Computed values

compound & space group & system & functional & remark & ΔE$_{sub}$ [eV] \\
\hline
monoclinic Nb$_{3}$SeTe$_{7}$W & Cm, no. 8 & antimony atom occupying a niobium lattice site (site 2 of 3), substituted fraction x = 1/9 & r2SCAN+rVV10 & doubtful: it includes the strain energy of another functional's geometry & 3.2 \\
tetragonal CCo$_{2}$MnSn & P4/mmm, no. 123 & nickel atom occupying a cobalt lattice site, substituted fraction x = 1/12 & HSE06 & doubtful: it includes the strain energy of another functional's geometry & -0.4 \\
tetragonal CrLi$_{2}$NaO$_{4}$ & I$\bar{4}$2m, no. 121 & calcium atom occupying a sodium lattice site, substituted fraction x = 1/4 & AM05 & doubtful: it includes the strain energy of another functional's geometry & -2.2 \\
kesterite-type CZTSe & - & platinum atom occupying a tin lattice site, substituted fraction x = 1/5 & HSE06 & doubtful: it includes the strain energy of another functional's geometry & 2.6 \\
Al3B3As4Sb2 & P3m1 & P substituting for As (site 2 of 4), 1 in 12 & PBEsol & - & 0.0 \\
5H-AlCaSi & P$\bar{6}$m2, no. 187 & titanium atom occupying a calcium lattice site (site 3 of 3), substituted fraction x = 1/15 & HSE06 & - & 1.3 \\
Cd5ZnS6 & Pm & Li substituting for Cd (site 1 of 5), 1 in 20 & SevenNet-0 (machine-learned potential) & - & -0.4 \\
orthorhombic K$_{3}$Po$_{2}$Se$_{2}$Ta & Fmm2, no. 42 & hafnium atom occupying a tantalum lattice site, substituted fraction x = 1/4 & HSE06 & doubtful: it includes the strain energy of another functional's geometry & -0.4 \\
AlB2-type titanium diboride & - & zinc atom occupying a titanium lattice site, substituted fraction x = 1/8 & MS1 & doubtful: it includes the strain energy of another functional's geometry & 4.9 \\
orthorhombic Al$_{2}$Mn & Cmcm, no. 63 & lead atom occupying an aluminum lattice site (next to 6 Al and 6 Mn), substituted fraction x = 1/24 & rMS-RPBEl & not the ground state; doubtful: it includes the strain energy of another functional's geometry & 2.2 \\
orthorhombic ordered MgSn$_{0.5}$Ge$_{0.5}$N$_{2}$ & Pmn2$_{1}$, no. 31 & indium atom occupying a tin lattice site, substituted fraction x = 1/4 & r²SCAN & - & 1.7 \\
hexagonal CaFe$_{6}$Ge$_{6}$ & P6/mmm, no. 191 & platinum atom occupying an iron lattice site, substituted fraction x = 1/18 & r²SCAN & doubtful: it includes the strain energy of another functional's geometry & -1.0 \\